DFT results

TiNb7N8 [Cmmm]
functional: WC
energy of formation: -1.47 eV per atom

W3MoO12 [P4/mmm]
functional: RPBE
remark: doubtful: it includes the strain energy of another functional's geometry
energy of formation: -1.89 eV per atom

CeYCo6B4 [P6/mmm]
functional: PET-OMat-S (machine-learned potential)
energy of formation: -0.49 eV per atom

Pb5HgS6 [P-6m2]
functional: PET-OMat-S (machine-learned potential)
energy of formation: -0.37 eV per atom

In2GaAlSe6 [R3]
functional: PBE
energy of formation: -0.51 eV per atom

Mg2LaNiCu8 [P63/mmc]
functional: PBE
energy of formation: -0.18 eV per atom

CuAl3 [P4/mmm]
functional: WC
energy of formation: -0.11 eV per atom

K2WO4 [Fd-3m]
functional: PBE
energy of formation: -2.17 eV per atom
experimental value: K2WO4 (C2/m): formation enthalpy -2.341 eV/atom

Na2TaNbO6 [Amm2]
functional: r2SCAN+rVV10
remark: doubtful: it includes the strain energy of another functional's geometry
energy of formation: -2.80 eV per atom

Pb2BiTaO6 [Pmm2]
functional: rVV10
energy of formation: -1.86 eV per atom

Hf3Nb2O10 [I4/mmm]
functional: r²SCAN
energy of formation: -3.33 eV per atom

Pb2Si4CGe5 [P3m1]
functional: PBEsol
energy of formation: 0.41 eV per atom